{"compound": "BaScAuS3", "space_group": "P21/m", "system": "(010) surface, 7.8 Å film", "method": "DFT-HSE06", "calculated band gap [eV]": 2.9}
{"compound": "RhPtPd4", "system": "(001) film, about 13 Å thick (on the ordered crystal's own axes), with Cu for the outermost Pd", "method": "DFT-PBEsol", "average nearest-neighbour interatomic distance [Å]": 2.612, "thickness t measured between outermost atomic centres [Å]": 11.77, "separation between a replacement atom and the closest atom in the rest of the thin film [Å]": 2.518}
{"compound": "monoclinic Rh₃GeBi₂", "space_group": "Cm, no. 8", "system": "Cd_{Bi}, 1 in every 12 substituted", "method": "AM05", "density of electronic states g(E) within roughly 0.4 eV on either side of the Fermi level [states/eV per atom]": 0.538}
{"compound": "Ag2Cu3Al2", "space_group": "R3m", "system": "neutral Cu vacancy (next to 3 Al and 9 Cu), 28-atom cell", "method": "DFT-PBEsol", "density of electronic states g(E) within roughly 0.4 eV on either side of the Fermi level [states/eV per atom]": 0.311}
{"compound": "Zn2HfGeO6", "space_group": "R3", "method": "DFT-r2SCAN", "remark": "doubtful", "hole effective mass (harmonic mean over directions) [m0]": 1.346}
{"compound": "orthorhombic Pt₆Mg₅Ca(0 1 0) surface", "space_group": "Cmmm, no. 65", "system": "19.1 Å slab", "method": "PET-MAD-S 1.6 (machine-learned potential)", "surface formation energy [J m⁻²]": 1.5}
{"compound": "tetragonal Co₄RuZr₅(1 1 0) surface", "space_group": "P4/mmm, no. 123", "system": "4.5 Å slab", "method": "PBEsol+DMFT", "max. long-lived d moment (PM state) [Bohr magnetons]": 0.168, "max. d-shell μ_inst [Bohr magnetons]": 1.502, "mass enhancement factor": 1.186}
{"compound": "orthorhombic SnGe₂", "space_group": "Pmm2, no. 25", "method": "r²SCAN-L", "density of electronic states g(E) within roughly 0.4 eV on either side of the Fermi level [states/eV per atom]": 0.073}
{"compound": "rhombohedral ZrLa₂CaO₆", "space_group": "R3, no. 146", "system": "Ce_{La} (site 2 of 2), 1 in every 6 substituted", "method": "PBE0-1/3", "calculated HOMO-LUMO gap [eV]": 5.446, "M_tot per cell [Bohr magnetons]": 1, "maximum site-projected spin moment [Bohr magnetons]": 0.977}
{"compound": "orthorhombic InNbTi₂(0 0 1) surface", "space_group": "Cmcm, no. 63", "system": "7.1 Å slab", "method": "DFT-PBEsol", "calculated band gap [eV]": 0.0}
{"compound": "BaSrPtO3", "space_group": "C2/m", "system": "(100) surface, 12.9 Å film", "method": "MACE-MPA-0 (machine-learned potential)", "surface formation energy [J m⁻²]": 0.5}
{"compound": "monoclinic ordered Ta₀.₆Nb₀.₄W(1 1 0) surface", "space_group": "P2/m, no. 10", "system": "9.5 Å slab", "method": "DFT-HSE06", "remark": "doubtful", "density of electronic states g(E) within roughly 0.2 eV on either side of the Fermi level [states/eV per atom]": 0.588}
{"compound": "tetragonal ordered Hf₀.₅Zr₁.₅Pd", "space_group": "P4mm, no. 99", "method": "HISS", "V/N [Å3/atom]": 20}
{"compound": "tetragonal Pt₂ZrSi₂", "space_group": "P4/nmm, no. 129", "method": "DFT-HSE06", "calculated band gap [eV]": 0.0}
{"compound": "orthorhombic Mg₈PSe₇", "space_group": "Imma, no. 74", "system": "intermediate pair configuration", "method": "revPBE0", "remark": "doubtful", "calculated largest eigenvalue gap in the neighborhood of the Fermi level [eV]": 2.266}
{"compound": "monoclinic PdLa₄PSeS", "space_group": "P2/m, no. 10", "method": "MS1", "density of electronic states g(E) within roughly 0.4 eV on either side of the Fermi level [states/eV per atom]": 0.653, "alloy formation enthalpy from the P2/m parent compounds La₄PdPS₂ and La₄PdPSe₂ [meV per atom]": 3.134}
{"compound": "tetragonal Al₃MoSc₄", "space_group": "I4/mmm, no. 139", "system": "Ti_{Sc}, Ti doping level: 5%", "method": "DFT-PBEsol", "remark": "doubtful: the average over energy may be far from the value at the Fermi level itself, and can even change the other way", "density of electronic states g(E) within roughly 0.4 eV on either side of the Fermi level [states/eV per atom]": 0.594}
{"compound": "tetragonal ZnCu₂Au(1 0 0) surface", "space_group": "I-4m2, no. 119", "system": "5.6 Å slab", "method": "DFT-HSE06", "calculated band gap [eV]": 0.0}
{"compound": "CoAlGe", "space_group": "P4/nmm", "system": "(100) surface, 11.7 Å film", "method": "rVV10+SOC", "net spin moment [μB/atom]": 0.0}
{"compound": "Ga2AsSb", "space_group": "P1", "system": "Te substituting for As (site 2 of 2), 1 in 8", "method": "MACE-MPA-0 (machine-learned potential)", "ΔE_sub [eV]": 0.1}
{"compound": "orthorhombic SnZrTe₄", "space_group": "Cmc2₁, no. 36", "system": "2D sheet, layer number N = 1", "method": "DFT (LDA)", "E_vac − E_VBM [eV]": 4.8}
{"compound": "tetragonal Au₂NiMo(1 1 0) surface", "space_group": "P4mm, no. 99", "system": "7.8 Å slab", "method": "DFT-HSE06", "density of electronic states g(E) within roughly 0.2 eV on either side of the Fermi level [states/eV per atom]": 0.421}
{"compound": "tetragonal ZrTi₂CrN₄", "space_group": "P4/mmm, no. 123", "system": "Ti_{Zr}⁰, calculated in a cell of 32 atoms", "method": "r²SCAN+rVV10", "remark": "doubtful", "M_tot per cell [Bohr magnetons]": 10.63}
{"compound": "orthorhombic SnGa₃Ba₂", "space_group": "Pmm2, no. 25", "system": "v_{Ba}⁰ (next to 10 Ga and 2 Sn), calculated in a cell of 24 atoms", "method": "r²SCAN+SOC", "density of electronic states g(E) within roughly 0.4 eV on either side of the Fermi level [states/eV per atom]": 0.395}